First-principles data

## Bi₂O₂S (Pnnm)
hybrid DFT (HSE06) results
theoretical minimum direct energy gap: 2.04 eV
theoretical Eg^SOC: 1.26 eV

## YSb₃Se₆ (P2₁/m)
hybrid DFT (HSE06) results
theoretical minimum direct energy gap: 1.23 eV
theoretical Eg^SOC: 1.11 eV

## ordered BeSnAs₀.₅P₁.₅ (C2), Ni dopant on a Sn site
the study of a defect (r²SCAN, against HSE06's band edges) results
ΔEf of the defect at midgap under optimal growth conditions for its formation: 1.95 eV
defect formation energy E_f (most stable site, EF at mid-gap, growth conditions favoring the defect): 1.95 eV

## TiV₃F₄ (titanium vanadium fluoride) (Pm-3m), NSP calculation
DFT (r2SCAN) results
cell volume per atom: 11.3 Å³/atom

## Hg₈Cd₇MoTe₈S₈ (P1)
r²SCAN+rVV10 results
cell volume per atom: 29.6 Å³/atom

## TlAgO2 (R-3m)
r²SCAN+rVV10 results
enthalpy of formation: -0.58 eV/atom

## La2Pt4AlSi3 (P-4m2)
RPBE results
RPBE-calculated hydrogen adsorption energy ΔE_H*: -0.47 eV

## Sc₇ZrW₁₂O₄₈ (scandium zirconium tungsten oxide) (P1)
DFT (r2SCAN) results
cell volume per atom: 18.6 Å³/atom